Simulation summary

We ran HSE06 configuration-coordinate curves (equal parabolas), with PBE+U band edges corrected to HSE06 on zinc in GaN and found that its energy barrier for hole capture is 0.113 eV.